Calculated properties

## low-density amorphous structure of InGaZnO4 at 4.75 grams per cubic centimetre, O atom (bonded to 1 In, 1 Ga and 1 Zn; 3.79 Å from the defect) at an O vacancy (charge 0; the missing O was bonded to 2 In, 1 Ga and 1 Zn; nearest metals Ga at 2.0 Å, Zn at 2.5 Å, In at 2.6 Å, In at 2.9 Å and Zn at 3.3 Å)
LAK on r2SCAN geometries results
remark: such values missed their lab check; a learned potential made the glass
¹⁷O quadrupolar coupling constant C_Q: 4.93 MHz